Computed values

Task: estimate the DFT-LDA result for neutral Ga(N) in hexagonal Zr₄GaPN₂ (P-6m2, hexagonal) (32-atom supercell, referenced to the pure elements) (remark: doubtful: it includes the strain energy of another functional's geometry).
Answer: formation energy E_f 5.59 eV

Q: What does vdW-DF2 give for neutral Fe(Co) in tetragonal Fe₃Co₄Pt (I4/mmm, tetragonal) (32-atom supercell, referenced to the pure elements) (remark: doubtful: it includes the strain energy of another functional's geometry)?
A: The formation energy E_f is 0.14 eV.

Q: What does r2SCAN meta-GGA give for neutral V(Al) in rhombohedral Ba₂PdCuAl₆ (R-3m, rhombohedral) (40-atom supercell, referenced to the pure elements)?
A: The formation energy E_f is 1.10 eV.

Task: estimate the MS-PBEl result for neutral Al(Ni) in hexagonal Ni₂Cu₃Al₃ (P-62m, hexagonal) (24-atom supercell, referenced to the pure elements) (remark: doubtful: it includes the strain energy of another functional's geometry).
Answer: formation energy E_f 1.70 eV

Task: estimate the HSE06 hybrid DFT result for neutral V(Sr) in rhombohedral Sr₂Ir₃Rh (R-3m, rhombohedral) (24-atom supercell, referenced to the pure elements) (remark: doubtful: it includes the strain energy of another functional's geometry).
Answer: formation energy E_f 3.09 eV

Q: What does DFT-LDA give for a neutral Al interstitial in HfPdSi (Pnma) (24-atom cell, from the pure elements) (remark: doubtful: it includes the strain energy of another functional's geometry)?
A: The formation energy E_f is 4.21 eV.

Q: What does DFT (PBEsol) give for neutral V(Au) (site 4 of 4) in trigonal Au₄AgCu₂Sn₅ (P3m1, trigonal) (36-atom supercell, referenced to the pure elements)?
A: The formation energy E_f is 0.79 eV.

Q: What does HSE06 hybrid DFT give for neutral Ga(In) in hexagonal Ti₂Pd₂InGa (P-6m2, hexagonal) (36-atom supercell, referenced to the pure elements) (remark: doubtful: it includes the strain energy of another functional's geometry)?
A: The formation energy E_f is -0.74 eV.